Simulation summary

Compound & Space group & Case & Theory & Bader charge on Sr for defect charge state q = -1 [e] \\
\hline
ScAl7N8 & Cm & Sr on Al's site, an ordered alloy, on the 2a site with 4 N neighbours at a mean 1.91 Å & DFT (r2SCAN) & 1.40 \\